Simulation summary

According to r²SCAN, the recoil ejection of H from the surface of β-Si3N4(0001) with 6.0 Si-H and 6.0 NH per nm² (kick along the outward normal to the H atom, which has 1 H-Si bond to the surface and is outermost, 1.50 nm² cell at 0 K) (remark: not checked against measurements) has an unrelaxed binding energy of H (cost of removal as a neutral atom, all atoms fixed) of 4.08 eV. According to r²SCAN+rVV10 on r²SCAN geometries, the recoil ejection of Si from the surface of p(2×2) buckled-dimer model of the bare Si0.5Ge0.5(100) surface (kick 50° from the outward normal at a random open azimuth to the Si atom, which has 3 Si-Ge bonds to the surface and lies 0.88 Å below the highest atom, 1.22 nm² cell at 0 K) (remark: not checked against measurements) has an unrelaxed binding energy of Si (cost of removal as a neutral atom, all atoms fixed) of 6.10 eV. At the PBEsol on r²SCAN geometries level, the recoil ejection of F from the surface of dimerized Si(100) (2×1) carrying 1.7 F atoms/nm² on former H sites of an adlayer of one H per dimer atom (kick along the outward normal to the F atom, which has 1 F-Si bond to the surface and is outermost, 1.18 nm² cell at 0 K) (remark: the same calculation in r2SCAN missed its lab check on differences between elements' cohesive energies) shows an unrelaxed binding energy of F (cost of removal as a neutral atom, all atoms fixed) of 6.18 eV. At the RPBE on r²SCAN geometries level, the recoil ejection of OH from the surface of amorphous SiO2 surface with a free OH density of 1.4 nm⁻² (kick along the outward normal to the group OH as a whole, which has 1 O-Si bond to the surface and whose O lies 0.11 Å below the highest atom, 1.45 nm² cell at 0 K) (remark: not checked against measurements; a learned potential made the glass) shows a frozen-fragment dissociation energy for loss of neutral OH of 5.48 eV. According to RPBE on r²SCAN geometries, the recoil ejection of CuF from the surface of surface obtained by adding 1.5 F atoms per nm² to bare Cu(111) (kick along the outward normal to the group CuF as a whole with ligands that it shared with its neighbours, which has 9 Cu-Cu and 2 F-Cu bonds to the surface and whose Cu lies 1.40 Å below the highest atom, 0.66 nm² cell at 0 K) (remark: the same calculation in r2SCAN missed its lab check on differences between elements' cohesive energies) has a frozen-fragment dissociation energy for loss of neutral CuF of 3.59 eV. At the r²SCAN level, the recoil ejection of Se from the surface of monolayer WSe2 (kick 25° from the outward normal at a random open azimuth to the Se atom, which has 3 Se-W bonds to the surface and is outermost, 1.51 nm² cell at 0 K) (remark: not checked against measurements) shows an unrelaxed binding energy of Se (cost of removal as a neutral atom, all atoms fixed) of 5.82 eV. According to r²SCAN, the recoil ejection of W from the surface of initially bare W(110), then modified (added H: 14.2 per nm²) (kick along the outward normal to the W atom, which has 10 W-W and 3 W-H bonds to the surface and lies 1.10 Å below the highest atom, 0.85 nm² cell at 0 K) (remark: this method missed its lab check on differences between elements' cohesive energies; the free atom's calculated spin isn't the real one's) has an unrelaxed binding energy of W (cost of removal as a neutral atom, all atoms fixed) of 10.00 eV. According to HSE06 on r²SCAN geometries, the recoil ejection of Cl from the surface of amorphous HfO2 with 6.7 OH per nm², then modified (OH replaced by Cl: 0.8 per nm²) (kick along the outward normal to the Cl atom, which has 1 Cl-Hf bond to the surface and is outermost, 1.19 nm² cell at 0 K) (remark: not checked against measurements; a learned potential made the glass) has an unrelaxed binding energy of Cl (cost of removal as a neutral atom, all atoms fixed) of 5.68 eV. At the r²SCAN+rVV10 on r²SCAN geometries level, the recoil ejection of Cl from the surface of surface obtained by adding 4.8 Cl atoms per nm² to bare Al(111) (kick along the outward normal to the Cl atom, which has 1 Cl-Al bond to the surface and is outermost, 0.83 nm² cell at 0 K) (remark: the same calculation in r2SCAN missed its lab check on differences between elements' cohesive energies) shows an unrelaxed binding energy of Cl (cost of removal as a neutral atom, all atoms fixed) of 5.11 eV. According to r²SCAN, the recoil ejection of Ti from the surface of initially bare TiN(100), then modified (N replaced by O: 8.4 per nm²) (kick along the outward normal to the Ti atom, which has 2 Ti-N and 3 Ti-O bonds to the surface and lies 0.36 Å below the highest atom, 0.71 nm² cell at 0 K) (remark: not checked against measurements; the free atom's calculated spin isn't the real one's) has an unrelaxed binding energy of Ti (cost of removal as a neutral atom, all atoms fixed) of 6.93 eV. According to PBEsol on r²SCAN geometries, the recoil ejection of Cl from the surface of Cl-terminated Ge(100)-(2×1) (one Cl per dimer atom) (kick along the outward normal to the Cl atom, which has 1 Cl-Ge bond to the surface and is outermost, 1.28 nm² cell at 0 K) (remark: the same calculation in r2SCAN missed its lab check on differences between elements' cohesive energies) has an unrelaxed binding energy of Cl (cost of removal as a neutral atom, all atoms fixed) of 3.77 eV. According to PBEsol on r²SCAN geometries, the recoil ejection of Ru from the surface of clean Ru(0001) surface (kick along the outward normal to the Ru atom, which has 9 Ru-Ru bonds to the surface and is outermost, 0.76 nm² cell at 0 K) (remark: the same calculation in r2SCAN missed its lab check on differences between elements' cohesive energies) has an unrelaxed binding energy of Ru (cost of removal as a neutral atom, all atoms fixed) of 9.72 eV.